DFT results

With rev-vdW-DF2//r2SCAN+rVV10, we obtain for the etch step (*O)SiF3 + ClF3(g) → *OClF2 + SiF4(g) (ClF3 breaking the last Si-O back bond; once the site has reacted with 2 HF) on a-SiO2 with F at an areal density of 4.1 × 10¹⁴ cm⁻² (at the Si that starts bonded to F at 1.56, F at 1.57, F at 1.57 and O at 1.60 Å, whose 1.60 Å bond breaks, 1.45 nm² cell) (remark: not checked against measurements; a better way to the gas may need less; one patch of a glass that a learned potential made; one site of one small amorphous model; the surface is metastable, as it has a lower form) a desorption energy of the gas-phase product of 0.32 eV.